Calculated properties

Crystal; System; Functional; Remark; Result
unpassivated (110) face of rutile-structured SnO2; ordered monolayer of the carboxylic acid C12H24O3 (R-COOH → RCOO* + H*, R = 11-hydroxyundecyl, H* on a surface anion), 3.11 × 10¹⁴ molecules/cm², 2 per cell; BEEF-vdW on rev-vdW-DF2 geometries; "not checked against measurements; sensitive to the slab's thickness"; energy of reaction per attached molecule starting from the unfunctionalised substrate and the gas (negative if downhill) -2.72 eV
cuprite cuprous oxide; N–vacancy complex (N_O–V_O), charge 0, Cs but nearly C2v symmetry, local vibrational mode: the 2nd highest of 3; DFT-r2SCAN; "its lab check passed, but had no case like this; a nearby empty level may soften the modes too much"; isotopic shift in harmonic frequency on replacing the defect's ¹⁴N with ¹⁵N -17.7 cm^-1
bare (0001)-oriented β-Si3N4 surface; "surface Si atom (bonded to 3 N, and to C of the adsorbate; 0.2 Å below the adsorbate-free surface's top heavy atom) beside reacted SiHMe3 (split into C2H7Si (on N and Si) and CH3 (on Si)), surface concentration Γ = 0.67 nm⁻²"; PBEsol ΔSCF on r2SCAN+rVV10 geometries; "its lab check passed, but had no case like this; the surface is metastable, as it has a lower form; other products may be lower"; "E_B(Si 2p3/2) (adsorbate-free surface E_vac = 0, calibrated to one experimental line) 107.06 eV; silicon 2p3/2 core-electron binding energy shift (ΔCEBE) from the same level in the substrate 0.33 eV"
initially clean Mo(110) with 28.6 H atoms added per nm²; recoil ejection of MoH2 from the surface, kick away from the surface along its normal, on MoH2 as a whole, 6 Mo-Mo and 5 Mo-H anchoring bonds, Mo 1.59 Å below the topmost atom, 0.84 nm² cell, 0 K; DFT-r2SCAN; -; "mean length of its Mo-Mo bonds to the surface before the kick 3.15 angstrom; mean molybdenum-hydrogen bond length to the surface before the kick 1.89 angstrom; mean d_Mo-H within the group before the kick 1.67 angstrom; net Bader charge on the group before the kick 0.68 e; initial Bader charge of the Mo recoil atom 0.96 e; mean Bader charge on the bonded H neighbors before the kick -0.32 e"
the aqueous conversion of [Sn(C2O4)2(H2O)2] (octahedral, singlet, ligand bound by 4 carboxyl O) to [Sn(C2O4)2(H2O)3] (pentagonal bipyramidal, singlet, ligand bound by 4 carboxyl O); "balanced by liquid water; ligand, in any protonation state: oxalate"; PBE0-D3(BJ)/SMD//B3LYP-D4 with no outer waters; not checked against measurements; ΔG° at 25 °C 17.2 kJ mol⁻¹
silicon vacancy (V_Si) near the interface of SiO2 with (110)-oriented Si0.75Ge0.25 coherently strained to silicon; Si0.75Ge0.25 side of interface 2, d = 8.5 Å, NN = 1 Ge + 3 Si; DFT-HSE06; one site in one model; "net spin moment of the cell at charge +1 1 μB; shortest Si-Ge distance across the vacancy in charge state +1 2.89 angstrom; Hirshfeld spin population of the most spin-polarized atom, Si, charge state +1 0.45 μB"
a free-standing (100) film of 6 cation layers cut from monoclinic (P21/c) HfO2; with 1 × (3 O replaced by 2 N) on each face per 27 Å² cell; r2SCAN on r2SCAN+rVV10 geometries; not checked against measurements; absolute electrostatic potential energy difference between the vacuum regions on either side of the slab 0.00 eV
bare Ta(110) surface; "F atom (in C4F2; bonded to C; F-C 1.35 Å) of reacted hexafluorobutadiene (split into 4 × F (on Ta) and C4F2 (on Ta)), surface concentration Γ = 0.81 nm⁻²"; r2SCAN ΔSCF on r2SCAN+rVV10 geometries; "not checked against measurements; other products may be lower"; "E_B(F 1s) plus adsorbate-free surface work function, minus E_B of F bonded to C in gaseous C4F6 (F–C 1.35 Å) -2.94 eV; initial-state part of the F 1s shift (relative to F bonded to C in gaseous C4F6, F-C 1.35 Å, after adding the adsorbate-free surface's work function) -0.05 eV; final-state (screening) part of the F 1s shift (relative to F bonded to C in gaseous C4F6, F-C 1.35 Å, after adding the adsorbate-free surface's work function) -2.89 eV"
aqueous cleavage of the Si-O bond of Si(OSi(OH)3)2F-OSi(OH)3 (a cluster model of SiO2) by OH⁻; 3 additional explicit water molecules, 1 M etchant, associative mechanism; ωB97M-V/SMD//B3LYP-D4; this method missed its lab check; "ΔG for forming the first intermediate, an adduct, from the separate reactants at 25 °C 3.6 kJ mol⁻¹; second-intermediate free energy referenced to the free reactants (adduct, 25 °C) -40.4 kJ mol⁻¹; Gibbs free energy change from the isolated reactants to transition state 3 (silicon–oxygen bond scission) at 25 °C -14.1 kJ mol⁻¹"
La diffusion within the Σ5 symmetric tilt grain boundary with (210) boundary plane and [001] tilt axis in fcc Rh; -; DFT-r2SCAN; this method missed its lab check; "Q along [001] (formation + migration) 3.36 eV; Q along [1-20] (formation + migration) 4.02 eV"
a Si vacancy with 3 N in place of 3 C beside it near the interface of SiO2 on the polar faces of 4H-SiC; 3.2 Å into the 4H-SiC from interface 1, the Si face, (0001), of 4H-SiC against SiO2; HISS; "one site in one model; shallow levels aren't counted"; "stable charge state at the VBM of 4H-SiC 0.00 e; q at E_F = E_CBM (4H-SiC) -1 e"
O vacancy occupied by a single H atom in amorphous In-Hf-Zn-O (In:Hf:Zn = 3:1:2); at E_F = E_CBM, against ½O2 and ½H2; HSE06 (relaxed in HSE06); "a learned potential made the glass; not checked against measurements; some of its traps are shallow in r2SCAN, and may ionise in a larger cell; at some sites another trap is over 1 eV lower"; formation energy standard deviation among defect sites, charge -1 0.80 eV
amorphous In-Ga-Zn-O (In:Ga:Zn = 4:1:1); "O atom (bonded to 2 In and 2 Zn; 3.24 Å from the defect) at interstitial H (charge +1; as a hydroxyl; nearest metals In at 2.6 Å, In at 2.7 Å, In at 2.7 Å, In at 3.0 Å and In at 3.1 Å)"; DFT-r2SCAN; "not checked against measurements; a learned potential made the glass; without the cell's charged background, about 0.2 eV higher per unit of positive charge; with the core hole its sign may differ"; "ΔE_B(O 1s, initial state) with respect to the pristine-film O average 0.36 eV; change in the atom's initial-state O 1s binding energy on introducing the defect 0.40 eV"
RuCp2 adsorbed on Al-terminated RuAl(100) precovered with 5.0 C2H5 per nm²; surface cell area 1.61 nm²; RPBE//rev-vdW-DF2; the same calculation in rev-vdW-DF2 missed its lab check on clean surfaces; E_ads (negative if bound) 0.29 eV
clean aluminum (111) surface; ordered monolayer of the phosphonic acid C18H39O3P (R-PO(OH)2 → RPO3H* + ½ H2, R = octadecyl), 4.15 × 10¹⁴ molecules/cm², 2 per cell; rev-vdW-DF2; "this kind of calculation missed its lab check; such changes were mostly too negative; a thicker slab binds a little more weakly"; work function shift relative to the uncoated surface -1.74 eV
AlN:Ca,Sn (16.7 and 16.7 cat%, respectively), layered hexagonal structure with the layers fixed flat; fully relaxed, single Al32Ca8Sn8N48 SQS; DFT (LDA); not checked against measurements; "a 3.449 angstrom; c lattice parameter 4.372 angstrom"